DFT results

[HSEsol+SOC] Sn-Hg-Bi compound Sn2HgBi2 [P4/mbm, no. 127], (100) facet, 8.6 Å film (remark: doubtful): average DOS within approximately ±0.2 eV of the Fermi level = 0.420 states/eV per atom
[r2SCAN+D4] MgHg2Zn2Se5 (magnesium mercury zinc selenide) [I-4m2, no. 119], (100) facet, 6.2 Å film: surface energy = 0.5 J/m2
[r2SCAN] Heusler AlNi2Hf [Fm-3m, no. 225], Zr_Hf, 1 in 8: ΔE_sub = 0.1 eV
[PBEsol] Hf-Ni-Au-Al compound HfNiAuAl [P-3m1, no. 164], V_Au^{0}, 32-atom cell, from the pure elements: formation enthalpy = 1.9 eV
[HSE06] Sr6Sb3O2(101) surface [I4/mmm, no. 139], 4.9 Å film: WF = 3.1 eV
[PET-OMat-S (machine-learned potential)] Nb2PdS4Se2 [C2/m, no. 12], Ga_Pd, 1 in 5 (remark: doubtful: it includes the strain energy of another functional's geometry): ΔE_sub = 0.5 eV
[BEEF-vdW] Nb-Pd compound Nb2Pd [I4/mcm, no. 140], (100) facet, 6.3 Å film (remark: doubtful: it includes the strain energy of another functional's geometry): surface energy = 1.9 J/m2
[r2SCAN+SOC] La3CSb [P63/mmc], (10-10) surface, 18.1 Å film: surface energy = 0.6 J/m2
[r2SCAN+SOC] Y-Rh-Pt compound Y4Rh3Pt [P4/mmm, no. 123], Pd_Pt, 1 in 4 (remark: doubtful: it includes the strain energy of another functional's geometry): ΔE_sub = 0.7 eV
[rev-vdW-DF2] HfZrIBr3Cl2 [P1]: atomic volume = 30 A^3/atom
[PBEsol] V-Mn-Al compound V2Mn3Al [P4/mmm, no. 123]: average DOS within approximately ±0.4 eV of the Fermi level = 0.793 states/eV per atom, DOS spin polarization near E_F = -49.43 %, largest local magnetic moment (spin contribution) = 0.959 μB
[HISS] Co5Si (cobalt silicide) [P4/mmm, no. 123], (110) facet, 7.3 Å film (remark: doubtful: the cells may be in different spin or electronic states, so their differences needn't come from the stated change): magnetization M = 1.5 Bohr magnetons per atom
[DD-r2SCANH] Cs2Li2ThSe4 (cesium lithium thorium selenide) [C2/m, no. 12], Li_Se^{0} (3-fold site), 27-atom cell (remark: doubtful): calculated widest DOS gap near the Fermi level E_F = 1.535 eV
[r2SCAN] InAl4As4Sb [R3m], (11-20) surface, 8.3 Å film: surface energy = 0.7 J/m2
[r2SCAN] Rb2NaMnH6 (rubidium sodium manganese hydride) [P-3m1, no. 164], (11-20) facet, 11.9 Å film: magnetization M = 0.2 Bohr magnetons per atom
[r2SCAN] AuGa [Pnma], (110) surface, 4.7 Å film: average distance from each atom to its closest neighbor = 2.563 Å, slab thickness d between the centres of the outermost atoms = 2.957 Å, minimum atomic pair distance r_min = 2.528 Å
[PBEsol] Sr2AgGa [P4/mmm], (110) surface, 10.8 Å film (remark: doubtful): average DOS within approximately ±0.2 eV of the Fermi level = 0.635 states/eV per atom
[r2SCAN] Rh-Co compound Rh3Co7 [Amm2, no. 38]: atomic volume = 12 A^3/atom
[r2SCAN+D3(BJ)] AlPSe3 [R3, no. 146], two-dimensional crystal, 2 layers: average distance from each atom to its closest neighbor = 2.365 Å, thickness between the outermost atoms = 9.539 Å, mean interlayer spacing ⟨d⟩ = 6.374 Å
[r2SCAN] ordered CdSe0.75Te0.25 [P-4m2, no. 115], Te_Se^{0} (site 2 of 2), 32-atom cell, from the pure elements: formation enthalpy = 0.5 eV
[PBEsol+DMFT] Mg2VO3 [C2/m]: largest paramagnetic-state d-shell local moment at long times = 2.871 μB, largest instantaneous d-electron local moment = 2.954 μB
[AM05] MgCdHg3Te5 [Imm2], (010) surface, 9.2 Å film: EA = 3.8 eV
[HSE06] GaInNAs [Pmc21, no. 26], C_N, 1 in 8 (remark: doubtful: it includes the strain energy of another functional's geometry): ΔE_sub = 2.4 eV
[N12] PdAgS4 (palladium silver sulfide) [P2/c, no. 13], (010) facet, 3.9 Å film (remark: doubtful: it includes the strain energy of another functional's geometry): surface energy = 0.0 J/m2
[BEEF-vdW] LaGaAl3 [I4mm]: average DOS within approximately ±0.2 eV of the Fermi level = 0.522 states/eV per atom
[PBEsol] TiV3O8 (titanium vanadium oxide) [Immm, no. 71]: average DOS within approximately ±0.4 eV of the Fermi level = 0.497 states/eV per atom, DOS spin polarization near E_F = 76.02 %, largest local magnetic moment (spin contribution) = 0.994 μB, ΔE_mix vs. Pnnm VO2 and Pnnm TiO2 = 17.99 meV/atom
[PBEsol] Cs4KCuO2Se [P4/mmm], I substituting for Se, 1 in 4 (remark: doubtful: the moment doesn't fit the electron count, so bands are partly filled on this k-mesh): net spin magnetisation per cell = 0.750 μB, largest local magnetic moment (spin contribution) = 0.011 μB
[r2SCAN] TiWSiGe3 [C2, no. 5], Si_Ge^{0} (next to 7 Ge, 2 Si, 2 Ti and 3 W), 36-atom cell: average outward relaxation of the first-neighbor shell around the defect = -0.021 Å, maximum change in position of a host atom = 0.045 Å
[PBEsol] WCrO4 (tungsten chromium oxide) [Cmmm, no. 65], (010) facet, 13.4 Å film (remark: not the ground state): WF = 4.9 eV
[LDA] TiAl5 [Cmmm], (100) surface, 7.9 Å film (remark: doubtful: it includes the strain energy of another functional's geometry): surface energy = 1.5 J/m2
[vdW-DF3-opt2] Y2Rh2Zn [C2/c], (100) surface, 9.5 Å film: calculated energy band gap = 0.0 eV
[SevenNet-0 (machine-learned potential)] Ba7Au2In2 [C2/m], neutral Ba vacancy (site 1 of 3), 33-atom cell, from the pure elements: formation enthalpy = 0.9 eV